compound; symmetry; case; method; remark; result; expt.
LiPrO2; P21/c; -; HSE06; 4f levels left out; calculated E_gap 4.96 eV; -
Tl2ScInS4; P-3m1; -; r2SCAN+rVV10; -; calculated E_g (direct) 2.02 eV; -
Li2Si3O7; Cmc21; (100) surface plane; r²SCAN; -; surface energy σ 0.31 J/m²; -
Ta5NbC3; P31m; -; r2SCAN, intrinsic part, bands filled at 300 K; -; "r2SCAN spin Hall conductivity with spin polarization parallel to the spin current 192 ħ/e S/cm; spin Hall conductivity (r2SCAN) -1102 ħ/e S/cm"; -
UTe7O24; R-3; -; r²SCAN; -; net spin moment 0.00 μB/atom; -
SrCu9Au4; I4/mcm; -; r²SCAN; -; "rigidity modulus 36 GPa; Young's modulus E 98 GPa"; -
LiTi5C4O2; P-3m1; -; r²SCAN; -; compression modulus 202 GPa; -
Li7Cu3AlGe4; P-43m; -; r2SCAN+rVV10; -; cell volume per atom 13.8 Å³/atom; -
SrTeO3; C2/c; -; r2SCANh; -; "calculated E_g (direct) 4.09 eV; mass per unit volume 4.64 g cm⁻³; energy above the convex hull of competing phases 25 meV per atom"; SrTeO3 (phase not stated): density 4.82 g/cm³
TiNb2Cu; P4/nmm; -; linear response in r2SCAN; -; electron-phonon coupling constant λ 1.03; -
InBi3; R-3m; -; r2SCAN+rVV10; -; "mass per unit volume 9.66 g cm⁻³; energy above the convex hull of competing phases 56 meV per atom; cohesive energy of the solid 2.54 eV per atom; total DOS at the Fermi energy 0.55 per eV per atom"; -
TlBiTe2; R3m; -; r²SCAN; -; "rigidity modulus 15 GPa; Young's modulus E 37 GPa"; -
HoPt7Ge2; I4/mmm; (118) surface plane; r²SCAN; -; WF 5.00 eV; -
theta-Ni2Si; P63/mmc; -; r²SCAN; -; upshift of the highest-wavenumber Raman line at 1% compressive linear strain 19.9 cm-1; -
ScHfAu4; P4/mmm; (112) surface; r²SCAN; -; WF 3.74 eV; -
Dy2H4S; R-3m; -; r2SCAN+rVV10; -; cell volume per atom 11.7 Å³/atom; -
MgScN2; R-3m; -; r²SCAN; -; E_f -1.19 eV per atom; -
Cu6Zn2Al; Immm; -; PBEsol; -; ρ(300 K) 3.8 μΩ-cm; -
Ti6MnFe14Si7; R3; -; r²SCAN; -; calculated E_gap 0.00 eV; -
TiRu2O6; P21/c; -; r²SCAN; -; "mass per unit volume 6.07 g cm⁻³; energy above the convex hull of competing phases 32 meV per atom; cohesive energy of the solid 5.69 eV per atom; total DOS at the Fermi energy 0.23 per eV per atom"; -
K2Cd3Te4; Pnma; -; r2SCAN+rVV10; -; net spin moment 0.00 μB/atom; -
CaY3Te3I2; R3m; -; r2SCAN+rVV10; -; "rigidity modulus 16 GPa; Young's modulus E 40 GPa"; -
ordered Ga0.5Al0.5Te; P63mc; -; HSE06; -; "calculated E_g (direct) 1.92 eV; calculated band gap with SOC 1.22 eV"; -
Ga2AlP3; P3m1; -; the Wannier-Mott model (on r2SCAN's masses and permittivity); by the Wannier-Mott model; calculated exciton binding energy included in the optical gap 0.02 eV; -